DFT results

Compound & Space group & System & Method & Result \\
\hline
Zr$_{2}$AgNi$_{3}$In$_{2}$ & P$\bar{4}$m2 & uniaxially strained by -1.5% along [001] & PBEsol & density of states within about 0.2 eV of the Fermi level 0.665 states/eV per atom; energy relative to the unstrained cell 0.561 meV/atom; uniaxial stress, positive in tension -0.911 GPa \\
FeNi$_{2}$Te$_{4}$ & C2/m & +1% isotropic strain within the (100) plane & PBEsol & density of states within about 0.2 eV of the Fermi level 0.813 states/eV per atom; spin polarisation near the Fermi level -13.94 %; largest spin moment on one atom 0.573 μB; energy relative to the unstrained cell 1.722 meV/atom; mean in-plane stress, positive in tension 1.460 GPa \\
B19 TiPd & Pmma & uniaxially strained by -3.6% along [100] & r2SCAN & density of states within about 0.2 eV of the Fermi level 1.035 states/eV per atom; mean Fermi velocity 3.110 10⁵ m/s; energy relative to the unstrained cell 10.61 meV/atom; uniaxial stress, positive in tension -6.545 GPa \\
Pd$_{2}$NiSi$_{2}$ & P3m1 & - & PBEsol & density of states within about 0.2 eV of the Fermi level 0.651 states/eV per atom \\